First-principles data

[CHGNet 0.3.0 (machine-learned potential)] orthorhombic PtFeCaSr3O8 (Amm2, #38) (remark: doubtful: the cell and its end members may not have kept one structure): alloy formation enthalpy from the Cmmm parent compounds Sr4FePtO8 and Ca4FePtO8 = 4.462 meV/atom